Calculated properties

gaseous W(CO)4(N2) (name: tetracarbonyl(dinitrogen)tungsten) was studied in G0W0@ωB97X-D3(BJ)//ωB97X-D3(BJ) (remark: not checked against measurements), where its electron binding energy of occupied level 1, numbered downward from the highest with degenerate levels taken together equals 7.9 eV, its electron binding energy of occupied level 2, numbered downward from the highest with degenerate levels taken together equals 8.1 eV, its electron binding energy of occupied level 3, numbered downward from the highest with degenerate levels taken together equals 13.9 eV, its electron binding energy of occupied level 4, numbered downward from the highest with degenerate levels taken together equals 14.3 eV, its electron binding energy of occupied level 5, numbered downward from the highest with degenerate levels taken together equals 14.7 eV and its electron binding energy of occupied level 6, numbered downward from the highest with degenerate levels taken together equals 15.2 eV.
gaseous BMe2(NiPr2) (name: (diisopropylamino)dimethylborane) was studied in G0W0@ωB97X-D3(BJ)//ωB97X-D3(BJ), where its electron binding energy of occupied level 1, numbered downward from the highest with degenerate levels taken together equals 9.0 eV, its electron binding energy of occupied level 2, numbered downward from the highest with degenerate levels taken together equals 10.6 eV, its electron binding energy of occupied level 3, numbered downward from the highest with degenerate levels taken together equals 11.3 eV, its electron binding energy of occupied level 4, numbered downward from the highest with degenerate levels taken together equals 11.8 eV, its electron binding energy of occupied level 5, numbered downward from the highest with degenerate levels taken together equals 12.2 eV and its electron binding energy of occupied level 6, numbered downward from the highest with degenerate levels taken together equals 12.4 eV.
gaseous ZnMe(StBu) (name: (tert-butanethiolato)(methyl)zinc) was studied in G0W0@ωB97X-D3(BJ)//ωB97X-D3(BJ), where its electron binding energy of occupied level 1, numbered downward from the highest with degenerate levels taken together equals 8.6 eV.
gaseous Zn(NEtMe) (name: (ethylmethylamido)zinc) was studied in G0W0@ωB97X-D3(BJ)//ωB97X-D3(BJ) (remark: not checked against measurements), where its electron binding energy of occupied level 1, numbered downward from the highest with degenerate levels taken together equals 7.6 eV, its electron binding energy of occupied level 2, numbered downward from the highest with degenerate levels taken together equals 7.8 eV, its electron binding energy of occupied level 3, numbered downward from the highest with degenerate levels taken together equals 7.8 eV, its electron binding energy of occupied level 4, numbered downward from the highest with degenerate levels taken together equals 11.0 eV, its electron binding energy of occupied level 5, numbered downward from the highest with degenerate levels taken together equals 11.5 eV and its electron binding energy of occupied level 6, numbered downward from the highest with degenerate levels taken together equals 12.4 eV.
Within G0W0@ωB97X-D3(BJ)//ωB97X-D3(BJ), gaseous MgBr (name: magnesium monobromide) (remark: not checked against measurements) is found to have an electron binding energy of occupied level 1, numbered downward from the highest with degenerate levels taken together of 7.9 eV, an electron binding energy of occupied level 2, numbered downward from the highest with degenerate levels taken together of 10.3 eV, an electron binding energy of occupied level 3, numbered downward from the highest with degenerate levels taken together of 11.3 eV, an electron binding energy of occupied level 4, numbered downward from the highest with degenerate levels taken together of 11.7 eV and an electron binding energy of occupied level 5, numbered downward from the highest with degenerate levels taken together of 22.8 eV.
gaseous SnCl3(OtBu) (name: (tert-butoxo)trichlorotin) was studied in G0W0@ωB97X-D3(BJ)//ωB97X-D3(BJ), where its electron binding energy of occupied level 1, numbered downward from the highest with degenerate levels taken together equals 10.8 eV.
Within G0W0@ωB97X-D3(BJ)//ωB97X-D3(BJ), gaseous HfFCl (name: chlorofluorohafnium) (remark: not checked against measurements) is found to have an electron binding energy of occupied level 1, numbered downward from the highest with degenerate levels taken together of 7.8 eV, an electron binding energy of occupied level 2, numbered downward from the highest with degenerate levels taken together of 12.4 eV, an electron binding energy of occupied level 3, numbered downward from the highest with degenerate levels taken together of 13.2 eV, an electron binding energy of occupied level 4, numbered downward from the highest with degenerate levels taken together of 15.2 eV, an electron binding energy of occupied level 5, numbered downward from the highest with degenerate levels taken together of 15.9 eV and an electron binding energy of occupied level 6, numbered downward from the highest with degenerate levels taken together of 24.7 eV.
gaseous BMe2(NMe2) (name: (dimethylamino)dimethylborane) was studied in G0W0@ωB97X-D3(BJ)//ωB97X-D3(BJ), where its electron binding energy of occupied level 1, numbered downward from the highest with degenerate levels taken together equals 9.3 eV, its electron binding energy of occupied level 2, numbered downward from the highest with degenerate levels taken together equals 10.8 eV, its electron binding energy of occupied level 3, numbered downward from the highest with degenerate levels taken together equals 12.2 eV, its electron binding energy of occupied level 4, numbered downward from the highest with degenerate levels taken together equals 12.9 eV, its electron binding energy of occupied level 5, numbered downward from the highest with degenerate levels taken together equals 13.3 eV and its electron binding energy of occupied level 6, numbered downward from the highest with degenerate levels taken together equals 13.6 eV.
Within G0W0@ωB97X-D3(BJ)//ωB97X-D3(BJ), gaseous Zr(NHMe)(NMe2)3 (name: tris(dimethylamido)(methylamido)zirconium) (remark: not checked against measurements) is found to have an electron binding energy of occupied level 1, numbered downward from the highest with degenerate levels taken together of 7.7 eV, an electron binding energy of occupied level 2, numbered downward from the highest with degenerate levels taken together of 8.0 eV, an electron binding energy of occupied level 3, numbered downward from the highest with degenerate levels taken together of 8.3 eV, an electron binding energy of occupied level 4, numbered downward from the highest with degenerate levels taken together of 8.6 eV, an electron binding energy of occupied level 5, numbered downward from the highest with degenerate levels taken together of 10.8 eV and an electron binding energy of occupied level 6, numbered downward from the highest with degenerate levels taken together of 11.2 eV.
Within G0W0@ωB97X-D3(BJ)//ωB97X-D3(BJ), gaseous InCpMe2 (name: (cyclopentadienyl)dimethylindium) is found to have an electron binding energy of occupied level 1, numbered downward from the highest with degenerate levels taken together of 8.1 eV.
gaseous Al(NCO)3 (name: tris(isocyanato)aluminium) was studied in G0W0@ωB97X-D3(BJ)//ωB97X-D3(BJ), where its electron binding energy of occupied level 1, numbered downward from the highest with degenerate levels taken together equals 11.4 eV.
Within G0W0@ωB97X-D3(BJ)//ωB97X-D3(BJ), gaseous AlH2(NH3) (name: amminedihydridoaluminium) (remark: not checked against measurements) is found to have an electron binding energy of occupied level 1, numbered downward from the highest with degenerate levels taken together of 6.6 eV, an electron binding energy of occupied level 2, numbered downward from the highest with degenerate levels taken together of 10.1 eV, an electron binding energy of occupied level 3, numbered downward from the highest with degenerate levels taken together of 10.4 eV, an electron binding energy of occupied level 4, numbered downward from the highest with degenerate levels taken together of 11.7 eV, an electron binding energy of occupied level 5, numbered downward from the highest with degenerate levels taken together of 12.1 eV and an electron binding energy of occupied level 6, numbered downward from the highest with degenerate levels taken together of 15.3 eV.
Within G0W0@ωB97X-D3(BJ)//ωB97X-D3(BJ), gaseous Si(SH)3 (name: tris(sulfanyl)silicon) (remark: not checked against measurements) is found to have an electron binding energy of occupied level 1, numbered downward from the highest with degenerate levels taken together of 8.0 eV, an electron binding energy of occupied level 2, numbered downward from the highest with degenerate levels taken together of 10.1 eV, an electron binding energy of occupied level 3, numbered downward from the highest with degenerate levels taken together of 10.3 eV, an electron binding energy of occupied level 4, numbered downward from the highest with degenerate levels taken together of 10.5 eV, an electron binding energy of occupied level 5, numbered downward from the highest with degenerate levels taken together of 10.9 eV and an electron binding energy of occupied level 6, numbered downward from the highest with degenerate levels taken together of 11.9 eV.
Within G0W0@ωB97X-D3(BJ)//ωB97X-D3(BJ), gaseous Ge(OEt)2 (name: diethoxogermanium) is found to have an electron binding energy of occupied level 1, numbered downward from the highest with degenerate levels taken together of 9.7 eV, an electron binding energy of occupied level 2, numbered downward from the highest with degenerate levels taken together of 10.2 eV, an electron binding energy of occupied level 3, numbered downward from the highest with degenerate levels taken together of 10.9 eV, an electron binding energy of occupied level 4, numbered downward from the highest with degenerate levels taken together of 12.2 eV, an electron binding energy of occupied level 5, numbered downward from the highest with degenerate levels taken together of 13.2 eV and an electron binding energy of occupied level 6, numbered downward from the highest with degenerate levels taken together of 13.5 eV.
gaseous Ru(CO)4(PMe3) (name: tetracarbonyl(trimethylphosphine)ruthenium) was studied in G0W0@ωB97X-D3(BJ)//ωB97X-D3(BJ) (remark: not checked against measurements), where its electron binding energy of occupied level 1, numbered downward from the highest with degenerate levels taken together equals 7.6 eV, its electron binding energy of occupied level 2, numbered downward from the highest with degenerate levels taken together equals 9.4 eV, its electron binding energy of occupied level 3, numbered downward from the highest with degenerate levels taken together equals 10.6 eV, its electron binding energy of occupied level 4, numbered downward from the highest with degenerate levels taken together equals 12.7 eV, its electron binding energy of occupied level 5, numbered downward from the highest with degenerate levels taken together equals 14.4 eV and its electron binding energy of occupied level 6, numbered downward from the highest with degenerate levels taken together equals 14.6 eV.
Within G0W0@ωB97X-D3(BJ)//ωB97X-D3(BJ), gaseous In(NH2)3 (name: triamidoindium) is found to have an electron binding energy of occupied level 1, numbered downward from the highest with degenerate levels taken together of 9.1 eV.